First-principles data

the elementary step cyclo[C(O)CCH₂CHCHCCHCH]* → cyclo[C(O)CCHCHCHCCHCH]* + H* on the Rh(100) surface was studied in harmonic transition-state theory on rev-vdW-DF2 (remark: this method missed its lab check on barriers), where its 200 °C forward rate constant, log10(k/s⁻¹) equals 6.6, its 300 °C forward rate constant, log10(k/s⁻¹) equals 7.8, its 400 °C forward rate constant, log10(k/s⁻¹) equals 8.7 and its log10(k_rev/s⁻¹) at 300 °C, per site at unit coverages equals 5.5.
Within harmonic transition-state theory on rev-vdW-DF2, (CH₃)₂NNH₂* dissociation into N(CH₃)₂* and NH₂* on Mo(110) with 1.8 preadsorbed CH₂CHCHCH₂ per nm² (slab cell with a surface area of 1.12 nm²) (remark: this method missed its lab check on clean surfaces' barriers; the layer has a lower arrangement that the search missed; may be too fast, as any rise to the separated fragments isn't counted) is found to have a 200 °C forward rate constant, log10(k/s⁻¹) of 12.4, a 300 °C forward rate constant, log10(k/s⁻¹) of 12.7 and a 400 °C forward rate constant, log10(k/s⁻¹) of 12.8.
the reaction Hf(CH3)(NH3)Cp2* → Hf(NH3)Cp2* + CH3* on Hf/N-terminated HfN(100) was studied in harmonic transition-state theory on rev-vdW-DF2 (remark: this method missed its lab check on barriers; only an estimate, as no saddle converged), where its 200 °C forward rate constant, log10(k/s⁻¹) equals 7.6, its 300 °C forward rate constant, log10(k/s⁻¹) equals 8.6, its 400 °C forward rate constant, log10(k/s⁻¹) equals 9.2 and its log10(k_rev/s⁻¹) at 300 °C, per site at unit coverages equals -1.5.
the reaction TiBr4* + SiCl3* → TiBr3* + SiBrCl3* on Si-terminated TiSi(210) (axes b < c < a) was studied in harmonic transition-state theory on optB88-vdW//rev-vdW-DF2 (remark: the same calculation in rev-vdW-DF2 missed its lab check on barriers; only an estimate, as no saddle converged), where its lg(kf/s⁻¹) at 200 °C, site-normalised, unit coverages equals -2.2, its lg(kf/s⁻¹) at 300 °C, site-normalised, unit coverages equals 0.6, its lg(kf/s⁻¹) at 400 °C, site-normalised, unit coverages equals 2.5 and its log10(k_rev/s⁻¹) at 300 °C, per site at unit coverages equals 13.1.
Within harmonic transition-state theory on RPBE//rev-vdW-DF2, the surface reaction of adsorbed Si₃H₈ with adsorbed F, giving adsorbed SiH₃SiH₂SiH₂ and HF, on Si-terminated tetragonal MoSi₂(112) carrying 14.5 pre-adsorbed F per nm² (slab cell with a surface area of 1.24 nm²) (remark: the surface itself rearranges; the layer rearranges into a lower form than its reference; the layer has a lower arrangement that the search missed; the barrier may be far too high, as the path may not begin at the reactant's lowest pose; the layer rearranges into a higher form than its reference, and a lower one may exist; may include a further rebuilding of the surface) is found to have a lg(kf/s⁻¹) at 200 °C, site-normalised, unit coverages of -24.7, a lg(kf/s⁻¹) at 300 °C, site-normalised, unit coverages of -18.3 and a lg(kf/s⁻¹) at 400 °C, site-normalised, unit coverages of -13.8.
dissociation of adsorbed cyclo[CH(SiCl₃)CHCHCHCH] into cyclo[CH(SiCl₂)CHCHCHCH]* and Cl* on Si/Ti-terminated Ti₅Si₃(0001) was studied in harmonic transition-state theory on optB88-vdW//rev-vdW-DF2 (remark: the same calculation in rev-vdW-DF2 missed its lab check on barriers; the program warned about an electronic state), where its 200 °C forward rate constant, log10(k/s⁻¹) equals 8.7, its 300 °C forward rate constant, log10(k/s⁻¹) equals 9.4, its 400 °C forward rate constant, log10(k/s⁻¹) equals 10.0, its log10(k_rev/s⁻¹) at 300 °C, per site at unit coverages equals -14.0 and its log10 of the reactive sticking coefficient at 300 °C equals 0.0.
Within harmonic transition-state theory on RPBE//rev-vdW-DF2, CH₃CH₂I* dissociation to C₂H₅* and I* on the Ru(0001) surface with 1.9 preadsorbed EtCp ligands per nm² (slab cell with a surface area of 1.59 nm²) (remark: further bonds break past the saddle) is found to have a 200 °C forward rate constant, log10(k/s⁻¹) of 11.9, a 300 °C forward rate constant, log10(k/s⁻¹) of 12.1, a 400 °C forward rate constant, log10(k/s⁻¹) of 12.2 and a log10(k_rev/s⁻¹) at 300 °C, per site at unit coverages of 7.6.
the reaction Zr(CH2)(CH3)Cp2* → Zr(CH3)Cp2* + CH2* on Al-terminated D023-ZrAl3(110) was studied in harmonic transition-state theory on r²SCAN+rVV10//rev-vdW-DF2 (remark: the same calculation in rev-vdW-DF2 missed its lab check on barriers; the barrier may be too low, as DFT didn't follow the whole path), where its 200 °C forward rate constant, log10(k/s⁻¹) equals 1.8, its 300 °C forward rate constant, log10(k/s⁻¹) equals 3.8, its 400 °C forward rate constant, log10(k/s⁻¹) equals 5.2 and its log10(k_rev/s⁻¹) at 300 °C, per site at unit coverages equals 2.5.
Within harmonic transition-state theory on optB88-vdW//rev-vdW-DF2, the reaction SiH2Cl2* → SiH2Cl* + Cl* on Ni-terminated δ-Ni2Si(100) (axes b < a < c) precovered with 5.7 CO per nm² (1.05 nm² cell) (remark: the same calculation in rev-vdW-DF2 missed its lab check on clean surfaces' barriers; the layer rearranges into a higher form than its reference, and a lower one may exist; an adsorbed state may be short-lived; the barrier may be too high, as the path starts above the reactants' lowest state; the saddle has no imaginary mode on a rigid slab; the barrier may be too low, as DFT didn't follow the whole path) is found to have a 200 °C forward rate constant, log10(k/s⁻¹) of 2.7, a 300 °C forward rate constant, log10(k/s⁻¹) of 4.5 and a 400 °C forward rate constant, log10(k/s⁻¹) of 5.7.
the reaction Ir(EtCp)(CO)2* + H* → Ir(CO)2* + EtCpH* on Ir(111) (EtCpH: 1-ethylcyclopentadiene) was studied in harmonic transition-state theory on r²SCAN+rVV10//rev-vdW-DF2 (remark: the same calculation in rev-vdW-DF2 missed its lab check on barriers; an adsorbate's ring lies on the surface, and has nearly left its metal; the saddle is only one stage's, and another may be higher; DFT didn't follow the whole path), where its lg(kf/s⁻¹) at 200 °C, site-normalised, unit coverages equals -4.4, its lg(kf/s⁻¹) at 300 °C, site-normalised, unit coverages equals -1.5 and its lg(kf/s⁻¹) at 400 °C, site-normalised, unit coverages equals 0.5.
Within harmonic transition-state theory on r²SCAN+rVV10//rev-vdW-DF2, the reaction Ti(CH3)* → Ti* + CH3* on Si/Ti-terminated C54-TiSi2(131) (axes a < b < c) (remark: the same calculation in rev-vdW-DF2 missed its lab check on barriers) is found to have a 200 °C forward rate constant, log10(k/s⁻¹) of 2.2, a 300 °C forward rate constant, log10(k/s⁻¹) of 4.0, a 400 °C forward rate constant, log10(k/s⁻¹) of 5.2 and a log10(k_rev/s⁻¹) at 300 °C, per site at unit coverages of 9.1.
Within harmonic transition-state theory on optB88-vdW//rev-vdW-DF2, the reaction Ni(Me-amd)2* → Ni(Me-amd)* + Me-amd* on Al/Ni-terminated NiAl(110) precovered with 2.4 Me-amd per nm² (1.64 nm² cell, Me-amd: N,N'-dimethylacetamidinate) (remark: the same calculation in rev-vdW-DF2 missed its lab check on clean surfaces' barriers; an adsorbed state may be short-lived; the barrier may be far too high, as the path may not begin at the reactant's lowest pose; the saddle has no imaginary mode on a rigid slab; may be too fast, as any rise to the separated fragments isn't counted) is found to have a 200 °C forward rate constant, log10(k/s⁻¹) of 8.4, a 300 °C forward rate constant, log10(k/s⁻¹) of 9.4 and a 400 °C forward rate constant, log10(k/s⁻¹) of 10.2.
Within harmonic transition-state theory on optB88-vdW//rev-vdW-DF2, PtF₄(ads) → PtF₃(ads) + F(ads) on Si-terminated PtSi(011), axes b < a < c, at an Pt precoverage of 12.7 nm⁻² (slab cell with a surface area of 1.58 nm²) (remark: the same calculation in rev-vdW-DF2 missed its lab check on clean surfaces' barriers; the surface itself rearranges; the layer rearranges into a lower form than its reference; an adsorbed state may be short-lived; the layer has a lower arrangement that the search missed; counts from the reactant's rearranged layer; the top may be too high, as its layer is in a higher form than the reactant's; the layer is metastable) is found to have a 200 °C forward rate constant, log10(k/s⁻¹) of 13.0, a 300 °C forward rate constant, log10(k/s⁻¹) of 13.1 and a 400 °C forward rate constant, log10(k/s⁻¹) of 13.1.
the reaction iPr-amd* → CH3CH(CH3)NC(CH3)NC(CH3)CH3* + H* on Al/Cu-terminated θ-CuAl2(101) (iPr-amd: N,N'-diisopropylacetamidinate) was studied in harmonic transition-state theory on RPBE//rev-vdW-DF2 (remark: the barrier may be too low, as DFT didn't follow the whole path), where its 200 °C forward rate constant, log10(k/s⁻¹) equals -1.6, its 300 °C forward rate constant, log10(k/s⁻¹) equals 0.9, its 400 °C forward rate constant, log10(k/s⁻¹) equals 2.7 and its log10(k_rev/s⁻¹) at 300 °C, per site at unit coverages equals 4.9.
Within harmonic transition-state theory on r²SCAN+rVV10//rev-vdW-DF2, Si₂H₆* → 2 SiH₃* at the Si-terminated CoSi₂(111) surface covered beforehand by 6.3 CH₂CHCH₂ per square nanometre (slab cell with a surface area of 1.12 nm²) (remark: the same calculation in rev-vdW-DF2 missed its lab check on clean surfaces' barriers; the surface itself rearranges; the search may have missed a lower arrangement of the layer; no saddle, and the path may rise further) is found to have a 200 °C forward rate constant, log10(k/s⁻¹) of -16.2, a 300 °C forward rate constant, log10(k/s⁻¹) of -10.8, a 400 °C forward rate constant, log10(k/s⁻¹) of -7.1 and a log10 of the reactive sticking probability at 300 °C, assuming no blocking by the layer of -22.9.
the reaction MoOCl4* + SiI3* → MoOCl3* + SiClI3* on Si-terminated Mo5Si3(110) was studied in harmonic transition-state theory on optB88-vdW//rev-vdW-DF2 (remark: the same calculation in rev-vdW-DF2 missed its lab check on barriers; a much lower path may exist; the path's real top is probably higher; only an estimate, as no saddle converged), where its lg(kf/s⁻¹) at 200 °C, site-normalised, unit coverages equals -12.1, its lg(kf/s⁻¹) at 300 °C, site-normalised, unit coverages equals -7.5 and its lg(kf/s⁻¹) at 400 °C, site-normalised, unit coverages equals -4.3.
Within harmonic transition-state theory on rev-vdW-DF2, SiH₂OC(CH₃)(CHC(CH₃)(O))* → SiHOC(CH₃)(CHC(CH₃)(O))* + H* on Pt(111) (remark: this method missed its lab check on barriers; the saddle is mainly another motion than the bond's breaking) is found to have a 200 °C forward rate constant, log10(k/s⁻¹) of 12.3, a 300 °C forward rate constant, log10(k/s⁻¹) of 12.4, a 400 °C forward rate constant, log10(k/s⁻¹) of 12.5 and a log10(k_rev/s⁻¹) at 300 °C, per site at unit coverages of 2.2.
the reaction SiH2I2* → SiH2I* + I* on Si-terminated IrSi(011) (axes b < a < c) precovered with 5.1 F per nm² (1.57 nm² cell) was studied in harmonic transition-state theory on optB88-vdW//rev-vdW-DF2 (remark: the same calculation in rev-vdW-DF2 missed its lab check on clean surfaces' barriers; it may split as it lands), where its 200 °C forward rate constant, log10(k/s⁻¹) equals 5.5, its 300 °C forward rate constant, log10(k/s⁻¹) equals 6.7 and its 400 °C forward rate constant, log10(k/s⁻¹) equals 7.6.
Within harmonic transition-state theory on RPBE//rev-vdW-DF2, decomposition of adsorbed CH₃CH(C)NCHCNC(CH)CH₂ to adsorbed CH₃CH(C)NCHCNCCH₂ and adsorbed CH on the Ni(111) surface is found to have a 200 °C forward rate constant, log10(k/s⁻¹) of 8.5, a 300 °C forward rate constant, log10(k/s⁻¹) of 9.3, a 400 °C forward rate constant, log10(k/s⁻¹) of 9.8 and a log10(k_rev/s⁻¹) at 300 °C, per site at unit coverages of 9.7.
the reaction SiH2I2* → SiHI2* + H* on Si-terminated NbSi2(10-12) precovered with 13.7 Si per nm² (1.53 nm² cell) was studied in harmonic transition-state theory on RPBE//rev-vdW-DF2 (remark: the layer has a lower arrangement that the search missed; the reactant is unbound in this method, so this means little), where its 200 °C forward rate constant, log10(k/s⁻¹) equals 6.5, its 300 °C forward rate constant, log10(k/s⁻¹) equals 7.5 and its 400 °C forward rate constant, log10(k/s⁻¹) equals 8.2.
Within harmonic transition-state theory on r²SCAN+rVV10//rev-vdW-DF2, the reaction ZrCpCl3* + SiCl3* → ZrCpCl2* + SiCl4* on Si-terminated ZrSi2(021) (axes c < a < b) (remark: the same calculation in rev-vdW-DF2 missed its lab check on barriers; only an estimate, as no saddle converged; further bonds break past the saddle) is found to have a lg(kf/s⁻¹) at 200 °C, site-normalised, unit coverages of 4.4, a lg(kf/s⁻¹) at 300 °C, site-normalised, unit coverages of 5.8, a lg(kf/s⁻¹) at 400 °C, site-normalised, unit coverages of 6.8 and a log10(k_rev/s⁻¹) at 300 °C, per site at unit coverages of 11.6.
Within harmonic transition-state theory on rev-vdW-DF2, the reaction CH3* → CH2* + H* on Al-terminated Al3Ti(110) precovered with 12.1 C per nm² (1.4 nm² cell) (remark: this method missed its lab check on clean surfaces' barriers; the surface itself rearranges; the layer rearranges into a lower form than its reference; the layer has a lower arrangement that the search missed; counts from the reactant's rearranged layer; the search may have missed a lower arrangement of the layer; may include a further rebuilding of the surface) is found to have a 200 °C forward rate constant, log10(k/s⁻¹) of 1.3, a 300 °C forward rate constant, log10(k/s⁻¹) of 3.3 and a 400 °C forward rate constant, log10(k/s⁻¹) of 4.6.
Within harmonic transition-state theory on r²SCAN+rVV10//rev-vdW-DF2, RuH(PF₃)₄(a) → RuH(PF₃)₃(a) + PF₃(a), RuAl(110), Al/Ru termination (remark: the same calculation in rev-vdW-DF2 missed its lab check on barriers; a lower path, on which other bonds change too, may exist; the slab's lower magnetic state isn't used) is found to have a 200 °C forward rate constant, log10(k/s⁻¹) of 9.2, a 300 °C forward rate constant, log10(k/s⁻¹) of 10.0, a 400 °C forward rate constant, log10(k/s⁻¹) of 10.6 and a log10(k_rev/s⁻¹) at 300 °C, per site at unit coverages of 0.7.
Within harmonic transition-state theory on RPBE//rev-vdW-DF2, the surface reaction HCHO* → HCO* + H* over η2-CuAl(001) (Al/Cu termination, b < c < a setting) is found to have a 200 °C forward rate constant, log10(k/s⁻¹) of 4.8, a 300 °C forward rate constant, log10(k/s⁻¹) of 6.2, a 400 °C forward rate constant, log10(k/s⁻¹) of 7.2, a log10(k_rev/s⁻¹) at 300 °C, per site at unit coverages of 11.0 and a log10 of the reactive sticking coefficient at 300 °C of 0.0.
the dissociation of Co(CO)₄* into Co(CO)₃* and CO* on the Al/Co-terminated CoAl(110) surface precovered with 17.6 Co atoms per nm² (slab cell with a surface area of 0.91 nm²) was studied in harmonic transition-state theory on RPBE//rev-vdW-DF2 (remark: may include the slab's own magnetism; an adsorbed state may be short-lived; it may split as it lands; may be too fast, as any rise to the separated fragments isn't counted), where its 200 °C forward rate constant, log10(k/s⁻¹) equals 7.0, its 300 °C forward rate constant, log10(k/s⁻¹) equals 8.1 and its 400 °C forward rate constant, log10(k/s⁻¹) equals 8.8.
Within harmonic transition-state theory on RPBE//rev-vdW-DF2, SiH₄(ad) → SiH₃(ad) + H(ad) on RuSi(110) (CsCl prototype, Ru/Si-terminated) with TMM precoverage 2.1 nm⁻² (0.97 nm² cell, tmm: trimethylenemethane) (remark: it may split as it lands) is found to have a 200 °C forward rate constant, log10(k/s⁻¹) of 10.0, a 300 °C forward rate constant, log10(k/s⁻¹) of 10.6 and a 400 °C forward rate constant, log10(k/s⁻¹) of 11.0.